Calculated properties

MACE-MPA-0 (machine-learned potential) run on Mn2NiAl3 in P4/mmm (remark: without LO-TO splitting) finished: ω_max(Γ) = 298 cm⁻¹
DFT-PBEsol run on InAlTe2 in R3m finished: formation energy per atom = -0.29 eV per atom